DFT results

formula	space group	case	theory	calculated bandgap [eV]
NbWCo3	Cc	-	HSE	0.00
CsUO3Br	P21/m	+3% uniaxial strain along [010], other dimensions held	HSE	3.52
Sn3S2Te	P-3m1	on the lattice of Pb3S2Te	HSE	0.18
cubic NbNi5	F-43m, cubic	-	TM	0.00